First-principles data

| crystal | symmetry | case | method | remark | result |
|---|---|---|---|---|---|
| wurtzite ZnO | P63mc | Ag on Zn's site next to Li on Zn's site, in its lowest form at each charge | hybrid DFT (HSE06) | not checked against measurements | (0/-1) charge transition level above the VBM at -1.5% hydrostatic volume change 0.677 eV; (0/-1) charge transition level above the VBM at +1.5% hydrostatic volume change 0.712 eV; ε(0/-1) − E_VBM at -2% biaxial (001) strain 0.542 eV; CTL (0/-1) from the valence band edge at -1% strain, [100] uniaxial loading, most favourable orientation 0.677 eV; CTL (0/-1) from the valence band edge at +1% strain, [100] uniaxial loading, most favourable orientation 0.723 eV |
| low quartz (silicon dioxide) | - | S–P defect pair (S(O)–P(Si)), ground-state configuration in each charge state | hybrid DFT (HSE06) | not checked against measurements | (+1/-1) charge transition level above the VBM at -1.5% hydrostatic volume change 5.623 eV; (+1/-1) charge transition level above the VBM at +1.5% hydrostatic volume change 5.541 eV; ε(+1/-1) − E_VBM at -2% biaxial (001) strain 5.655 eV; CTL (+1/-1) from the valence band edge at -1% strain, [100] uniaxial loading, most favourable orientation 5.608 eV; CTL (+1/-1) from the valence band edge at +1% strain, [100] uniaxial loading, most favourable orientation 5.549 eV |
| baddeleyite (zirconium oxide) | - | vacancy–Ca defect pair (v(O)–Ca(Zr)), ground-state configuration in each charge state | hybrid DFT (HSE06) | the supercell may bias an open shell's anisotropy; its two charges lie on unlike sites or axes; not checked against measurements | (0/-1) charge transition level above the VBM at -1.5% hydrostatic volume change 4.265 eV; (0/-1) charge transition level above the VBM at +1.5% hydrostatic volume change 4.256 eV; ε(0/-1) − E_VBM at -2% biaxial (001) strain 4.320 eV; ε(0/-1) − E_VBM at +2% biaxial (001) strain 4.247 eV; CTL (0/-1) referenced to the valence band edge at -1% strain, uniaxial loading along [100] 4.292 eV; CTL (0/-1) referenced to the valence band edge at +1% strain, uniaxial loading along [100] 4.217 eV |
| 4H-SiC | P63mc | P on Si's site next to interstitial C, in its lowest form at each charge | hybrid DFT (HSE06) | the spin is unsure; not checked against measurements | (+1/0) charge transition level above the VBM at -1.5% hydrostatic volume change 1.465 eV; (+1/0) charge transition level above the VBM at +1.5% hydrostatic volume change 1.502 eV; ε(+1/0) − E_VBM at +2% biaxial (001) strain 1.163 eV; CTL (+1/0) from the valence band edge at -1% strain, [100] uniaxial loading, most favourable orientation 1.381 eV; CTL (+1/0) from the valence band edge at +1% strain, [100] uniaxial loading, most favourable orientation 1.358 eV |
| ordered Hf0.5Zr0.5O2 | #7 | Y–La defect pair (Y(Hf)–La(Zr)), atomically ordered alloy, global-minimum geometry for each charge state q | hybrid DFT (HSE06) | the pair may not be bound; not checked against measurements | (0/-2) charge transition level above the VBM at -1.5% hydrostatic volume change 1.105 eV; (0/-2) charge transition level above the VBM at +1.5% hydrostatic volume change 1.085 eV; ε(0/-2) − E_VBM at -2% biaxial (001) strain 1.160 eV; ε(0/-2) − E_VBM at +2% biaxial (001) strain 1.031 eV; CTL (0/-2) referenced to the valence band edge at -1% strain, uniaxial loading along [100] 1.074 eV; CTL (0/-2) referenced to the valence band edge at +1% strain, uniaxial loading along [100] 1.109 eV |
| C-type scandium(III) oxide | - | H–N defect pair (H(i)–N(O)), ground-state configuration in each charge state | hybrid DFT (HSE06) | the pair may not be bound; not checked against measurements | (0/-2) charge transition level above the VBM at -1.5% hydrostatic volume change 4.708 eV; (0/-2) charge transition level above the VBM at +1.5% hydrostatic volume change 4.633 eV; E_v-referenced 0/-2 charge-state transition energy at -2% biaxial strain in the (001) plane, most favourable orientation 4.685 eV; E_v-referenced 0/-2 charge-state transition energy at +2% biaxial strain in the (001) plane, most favourable orientation 4.540 eV; CTL (0/-2) from the valence band edge at -1% strain, [110] uniaxial loading, most favourable orientation 4.665 eV; CTL (0/-2) from the valence band edge at +1% strain, [110] uniaxial loading, most favourable orientation 4.645 eV |
| aluminium arsenide (AlAs) | - | Ni at the Al position, ground-state configuration in each charge state | hybrid DFT (HSE06) | not checked against measurements | (-1/-2) charge transition level above the VBM at -1.5% hydrostatic volume change 1.938 eV; (-1/-2) charge transition level above the VBM at +1.5% hydrostatic volume change 1.932 eV; E_v-referenced -1/-2 charge-state transition energy at -2% biaxial strain in the (001) plane, most favourable orientation 1.876 eV; E_v-referenced -1/-2 charge-state transition energy at +2% biaxial strain in the (001) plane, most favourable orientation 1.808 eV; CTL (-1/-2) from the valence band edge at -1% strain, [110] uniaxial loading, most favourable orientation 1.878 eV; CTL (-1/-2) from the valence band edge at +1% strain, [110] uniaxial loading, most favourable orientation 1.922 eV |
| rutile GeO2 | P42/mnm | Al on Ge's site next to Al on Ge's site, in its lowest form at each charge | hybrid DFT (HSE06) | the supercell may bias an open shell's anisotropy; not checked against measurements | (0/-1) charge transition level above the VBM at -1.5% hydrostatic volume change 0.222 eV; (0/-1) charge transition level above the VBM at +1.5% hydrostatic volume change 0.264 eV; ε(0/-1) − E_VBM at -2% biaxial (001) strain 0.218 eV; ε(0/-1) − E_VBM at +2% biaxial (001) strain 0.278 eV; CTL (0/-1) referenced to the valence band edge at -1% strain, uniaxial loading along [100] 0.245 eV; CTL (0/-1) referenced to the valence band edge at +1% strain, uniaxial loading along [100] 0.253 eV |
| zinc-blende boron nitride | - | vacancy–Be defect pair (v(B)–Be(B)), ground-state configuration in each charge state | hybrid DFT (HSE06) | the spin is unsure; the pair may not be bound; not checked against measurements | (0/-1) charge transition level above the VBM at -1.5% hydrostatic volume change 0.912 eV; (0/-1) charge transition level above the VBM at +1.5% hydrostatic volume change 0.965 eV; E_v-referenced 0/-1 charge-state transition energy at -2% biaxial strain in the (001) plane, most favourable orientation 0.821 eV; E_v-referenced 0/-1 charge-state transition energy at +2% biaxial strain in the (001) plane, most favourable orientation 0.830 eV; CTL (0/-1) from the valence band edge at -1% strain, [110] uniaxial loading, most favourable orientation 0.905 eV; CTL (0/-1) from the valence band edge at +1% strain, [110] uniaxial loading, most favourable orientation 0.921 eV |
| cubic zinc(II) sulfide | - | Na–Ag defect pair (Na(Zn)–Ag(Zn)), ground-state configuration in each charge state | hybrid DFT (HSE06) | the pair may not be bound; not checked against measurements | (-1/-2) charge transition level above the VBM at -1.5% hydrostatic volume change 1.288 eV; (-1/-2) charge transition level above the VBM at +1.5% hydrostatic volume change 1.266 eV; E_v-referenced -1/-2 charge-state transition energy at -2% biaxial strain in the (001) plane, most favourable orientation 1.264 eV; E_v-referenced -1/-2 charge-state transition energy at +2% biaxial strain in the (001) plane, most favourable orientation 1.199 eV; CTL (-1/-2) from the valence band edge at -1% strain, [110] uniaxial loading, most favourable orientation 1.263 eV; CTL (-1/-2) from the valence band edge at +1% strain, [110] uniaxial loading, most favourable orientation 1.260 eV |
| diamond cubic Si | Fd-3m | S on Si's site next to Te on Si's site, in its lowest form at each charge | hybrid DFT (HSE06) | - | (+1/0) charge transition level above the VBM at -1.5% hydrostatic volume change 1.049 eV; (+1/0) charge transition level above the VBM at +1.5% hydrostatic volume change 1.086 eV; E_v-referenced +1/0 charge-state transition energy at -2% biaxial strain in the (001) plane, most favourable orientation 0.879 eV; CTL (+1/0) from the valence band edge at -1% strain, [110] uniaxial loading, most favourable orientation 0.991 eV |
| β-gallia | - | C–Be defect pair (C(O)–Be(Ga)), ground-state configuration in each charge state | hybrid DFT (HSE06) | the pair may not be bound; not checked against measurements | (+1/-1) charge transition level above the VBM at -1.5% hydrostatic volume change 3.153 eV; (+1/-1) charge transition level above the VBM at +1.5% hydrostatic volume change 3.238 eV; ε(+1/-1) − E_VBM at -2% biaxial (001) strain 3.346 eV; ε(+1/-1) − E_VBM at +2% biaxial (001) strain 3.000 eV; CTL (+1/-1) referenced to the valence band edge at -1% strain, uniaxial loading along [100] 3.233 eV; CTL (+1/-1) referenced to the valence band edge at +1% strain, uniaxial loading along [100] 3.159 eV |